DFT results

r2SCAN+rVV10 with HSE06 band edges gives P2/c InTaO4(110) on Pnma GdAlO3(100) (remark: 4f levels left out) a VBO (InTaO<sub>4</sub> relative to GdAlO<sub>3</sub>) of 0.551 eV and a CBO (InTaO<sub>4</sub> relative to GdAlO<sub>3</sub>) of -0.927 eV.
r2SCAN+rVV10 with HSE06 band edges gives R-3c LaAlO3(11-20) on R-3 MnTiO3(10-14) a VBO (LaAlO<sub>3</sub> relative to MnTiO<sub>3</sub>) of -1.28 eV and a CBO (LaAlO<sub>3</sub> relative to MnTiO<sub>3</sub>) of 0.608 eV.
r2SCAN+rVV10 with HSE06 band edges predicts that monoclinic zirconium molybdate (20-1) with a hexagonal boron nitride (0001) overlayer has a VBO (BN relative to ZrMo<sub>2</sub>O<sub>8</sub>) of 2.33 eV and a CBO (BN relative to ZrMo<sub>2</sub>O<sub>8</sub>) of 3.51 eV.
r2SCAN+rVV10 with HSE06 band edges gives R3c BiAlO3(11-20) on P3221 SiO2(10-10) a VBO (BiAlO<sub>3</sub> relative to SiO<sub>2</sub>) of 1.49 eV and a CBO (BiAlO<sub>3</sub> relative to SiO<sub>2</sub>) of -2.70 eV.